First-principles data

| compound | space group | case | method | remark | result |
|---|---|---|---|---|---|
| Hg3Mg5S7Se | P3m1 | -2% biaxial strain in the (0001) plane | SevenNet-l3i5 (machine-learned potential) | - | cell volume per atom 24.5 Å³ per atom |
| Li3CuF6 | R3, No. 146 | in the Li3AgF6 lattice | HSE06 | doubtful: the cells may be in different spin or electronic states, so their differences needn't come from the stated change | total magnetic moment per atom 0.20 μ_B/atom |